Within HSE06 (partly with r2SCAN force constants) + T-matrix and Boltzmann transport, Y substituting for C in 4H-SiC (4H structure, yttrium relaxes away from the quasi-cubic carbon site to resemble an interstitial next to a vacancy, net charge +3, 1 × 10^20 defects/cm^3, ignoring scattering by free carriers, mean over all directions) (remark: the same calculation in r2SCAN missed its lab check on dopants that give free carriers; the defect's scattering is probably a little low; from a small supercell, whose images affect the defect strongly) is found to have a lattice thermal conductivity κL at 300 K for a boundary mean free path of 20 nm of 19.9 W/(m K), a lattice thermal conductivity κL at 300 K for a boundary mean free path of 100 nm of 34.8 W/(m K) and a lattice thermal conductivity κL at 300 K for a boundary mean free path of 1000 nm of 54.5 W/(m K).
Ge substituting for Ga in wurtzite GaN (P6₃mc, hexagonal) (+1 charge state, 1 × 10²⁰ defects per cm³, excluding phonon scattering by free carriers) was studied in r2SCAN + T-matrix and Boltzmann transport (remark: this method missed its lab check on dopants that give free carriers; the defect's scattering is probably a little low), where its lattice thermal conductivity perpendicular to the c axis at 300 K equals 213 W/(m K) and its lattice thermal conductivity along the c axis at 300 K equals 211 W/(m K).
A C interstitial defect in zinc blende BP (q = +1, S = 1/2, n_def = 1 × 10²⁰ cm⁻³, no scattering by free electrons or holes) was studied in HSE06 (partly with r2SCAN force constants) + T-matrix and Boltzmann transport (remark: the same calculation in r2SCAN missed its lab check on dopants that give free carriers; leaves out scattering by the defect's spin or reorientation; from a small supercell, whose images affect the defect strongly), where its lattice thermal conductivity at 300 K with defect scattering from force-constant changes only (defect mass neglected) equals 217 W/(m K).
Interstitial B in zinc-blende InP (F-43m) (charge +1, no free-carrier scattering, 1e20 defects/cm³) was studied in PBEsol (partly with r2SCAN force constants) + T-matrix and Boltzmann transport (remark: the same calculation in r2SCAN missed its lab check on dopants that give free carriers; the defect's scattering is probably a little low), where its lattice thermal conductivity at 300 K with defect scattering from force-constant changes only (defect mass neglected) equals 17.3 W/(m K).